[r2SCAN ΔSCF] a-InGaZnO4 model prepared by cooling at 270 K/ps, O atom (of a hydroxyl; neighbours In at 2.15 Å (which has 6 O), In at 2.23 Å (5 O); H at 0.963 Å; 0.96 Å from the defect) at interstitial H (charge -1; as a hydroxyl; nearest metals In at 2.7 Å, In at 2.8 Å, Ga at 3.2 Å, In at 3.5 Å and Zn at 3.5 Å) (remark: a learned potential made the glass; it may ionize in a larger cell; metals trap two of the electrons, and in HSE06 such forms are almost never as stable as charge +1; without the cell's charged background, about 0.2 eV higher per unit of positive charge): O 1s core-level shift (CLS) from the mean O binding energy in the pristine film = 0.59 eV